Simulation summary

compound	symmetry	case	theory	remark	result
YZnPS	-	neutral P-on-S antisite (PS) in a sheet, cell size N_atoms = 32	r2SCAN+D3(BJ)	doubtful	electron affinity χ 6.02 eV
HMnCl₃	P-1	nanosheet, 1L	r2SCAN+rVV10	not the ground state	electron affinity χ 3.57 eV
Ba₅Sr₄	I4/mmm	neutral Ba vacancy (VBa) (next to 8 Ba), 27-atom supercell, Ba-rich conditions	PET-OMat-S (machine-learned potential)	-	E_f 0.81 eV
Pt4GaSn	P4/mmm	neutral Sn vacancy, 24-atom cell	r2SCAN	-	mean radial displacement of the defect's first coordination shell (positive outward) -0.087 angstrom; largest displacement magnitude among host-lattice atoms 0.087 angstrom
TiCoAl(1 1 0) surface	Cmcm	10.9 Å thick	HSE12	-	density of states N(E) averaged over approximately E_F ± 0.2 eV 0.424 states/eV per atom
LaAlO₃(0 0 1) surface	C2/c	11.3 Å thick	HSE06	-	E_vac − E_VBM 5.74 eV
Ti3Ni5	P4/mmm	(110) surface, 6.5 Å film	r2SCAN	-	work function Φ 4.31 eV
SiGe	Cm	Al replacing Si (AlSi) (next to 3 Ge and 1 Si), 1 out of 18	PBEsol	-	substitution energy E_sub 0.59 eV
TaIrCo₄	F-43m	neutral Ta vacancy (VTa), 24-atom cell, μ_i = μ_i(pure element)	LDA	doubtful: it includes the strain energy of another functional's geometry	E_f 5.37 eV
Ba₄RhO₆	I4/mmm	Sr replacing Ba (SrBa) (6-fold site), 1 out of 12	N12	-	density of states N(E) averaged over approximately E_F ± 0.4 eV 0.393 states/eV per atom
Cs₂LiRhCl₆	P-3m1	S replacing Cl (SCl), 1 out of 18	PBEsol	-	substitution energy E_sub 2.20 eV
β-Hf	-	-	MS2	-	density of states N(E) averaged over approximately E_F ± 0.4 eV 1.914 states/eV per atom
Mg₂YAu(1 1 0) surface	Cmcm	12.1 Å thick	PET-OMAD-S (machine-learned potential)	-	γ_surf 1.11 J m⁻²
ScZr₃O	Pm-3m	-	PBEsol	-	K_0 125 GPa
TaCu₂Zn₃	P4/mmm	-	PBEsol	-	density of states N(E) averaged over approximately E_F ± 0.4 eV 0.347 states/eV per atom
CaCo₂SiP(1 0 0) surface	I4mm	7.6 Å thick	PBEsol	-	γ_surf 1.87 J m⁻²
Sc2MnTeO8	Cmmm	neutral Sc vacancy, 24-atom cell	r2SCAN	-	mean radial displacement of the defect's first coordination shell (positive outward) 0.095 angstrom; largest displacement magnitude among host-lattice atoms 0.262 angstrom
Bi₃SbV₄O₁₆	P2	-	r2SCAN	-	volume 13.3 Å³ per atom
BaTiSe₃	P3m1	-	PBEsol	-	formation enthalpy -1.23 eV per atom
Y₄AsTe₃(1 0 0) surface	I4/mmm	6.0 Å thick	r2SCAN+SOC	doubtful	density of states N(E) averaged over approximately E_F ± 0.2 eV 0.469 states/eV per atom
CoPt4Ni	P4/mmm	(101) surface, 10.5 Å film	r2SCAN+rVV10	-	calculated band gap 0.00 eV
Rb₂MoO₂S₂	C2/c	-	HSE06	-	calculated E_g (direct) 3.357 eV
Ag₂GaAl₆	C2/m	neutral Ne interstitial (Neᵢ), cell size N_atoms = 27	r2SCAN	-	largest displacement magnitude among host-lattice atoms 2.663 angstrom
Ca₂CrPO₇	Cm	-	WC	-	calculated max. energy gap near E_F 1.905 eV; calculated HOMO-LUMO energy gap ΔE_HL 0.000 eV